[HSE06-D3(BJ)//r2SCAN+rVV10] amorphous SiO₂ surface bearing 4.1 Si-CH₃ groups per square nanometer, etch step (*O)2Si(CH3)2 + H2O(g) → (*O)2Si(CH3)(OH) + CH4(g) (H2O replacing CH3), central Si with r(Si–O) = 1.64, 1.65 Å and r(Si–C) = 1.84, 1.85 Å before reaction, scissile bond 1.85 Å, A_cell = 1.45 nm² (remark: not checked against measurements; a better way to the gas may need less; may include the release of crowding strain; one patch of a glass that a learned potential made; one site of one small amorphous model): desorption energy of the gaseous product = 0.29 eV